First-principles data

LaAs (F-43m); HSE06; theoretical band gap: 2.0 eV
Co3Pd2Ni2 (R3m); PET-OMat-S (machine-learned potential); bulk modulus: 186 GPa
cuprite-type Ag2O; vdW-DF-cx; lowest optical phonon at the zone centre (negative if imaginary): 38.82 cm⁻¹
Mo4S4SeTe3 (Cm), -1.6% biaxial strain in the (100) plane; PBE+D3(BJ); energy relative to the unstrained cell: 7.489 meV/atom; mean in-plane stress, positive in tension: -3.701 GPa